According to BLYP, the neutral germanium vacancy (VGe) (next to 5 Ge, 2 Nb and 3 Ti) in TiNb2Ge6 (C222, no. 21) (36-atom cell) has a DOS within ~0.4 eV of E_F of 0.415 states/eV per atom.